Simulation summary

crystal	symmetry	case	measured	theory	remark	result
ScSbO4	P21/c	-	-	MGGAC	-	electron band mass 0.48 m0
ZrCu6Al	P4/mmm	-	-	MACE-MPA-0 (machine-learned potential)	without LO-TO splitting	highest Γ-point phonon frequency 264 cm-1
La3MoO6	R-3, rhombohedral	-	-	hybrid DFT (HSE06)	not the ground state	formation energy per atom -3.1 eV/atom
CsBeBr2Cl	Cmc21, orthorhombic	-	-	DFT (r2SCAN)	-	electron band mass 0.38 m0
Sn3SSe5	P3m1, trigonal	-	-	r²SCAN+rVV10	-	volume per atom 26 Å³ per atom
MgGa2	P-62m, hexagonal	-	MgGa2 (phase not stated): formation enthalpy -27.72 kJ/mol (derived from measured fusion and liquid mixing enthalpies, fusion and mixing calorimetry)	r²SCAN+SOC	-	formation energy per atom 0.0 eV/atom
NaCuC2	P4/mmm, tetragonal	+2% (110) biaxial strain, out-of-plane dimension fixed	-	r²SCAN+D4	-	minimum optical phonon frequency ω_min at the Γ point (imaginary modes negative) 98.94 cm-1
TiVCSi	P-3m1, trigonal	-	-	DFT (r2SCAN)	-	room-temperature resistivity 19 micro-ohm cm
NbO	Pm-3m, cubic	-	-	DFT (r2SCAN)	-	λ 0.521; average distance an electron travels between collisions at 300 K 8.184 nm
ordered Ga0.4Sc0.6N	R3m, rhombohedral	-	-	DFT (r2SCAN)	-	volume per atom 13 Å³ per atom
MgCdZnWO6	R3	-	-	HSE06+BSE	-	lowest direct exciton binding energy 0.986 eV; EX (lowest bright state) 3.488 eV; refractive index at 589 nm including excitonic effects 2.270
V2W	P-3m1, trigonal	-	-	DFT (PBEsol)	-	density of states N(E) averaged over approximately EF ± 0.2 eV 1.214 states/eV per atom; average Fermi velocity 3.420 10⁵ m/s; Hill-averaged shear modulus GH 62.86 GPa; E_VRH 173.3 GPa; second-order elastic constant C11 310.2 GPa; second-order elastic constant C12 198.4 GPa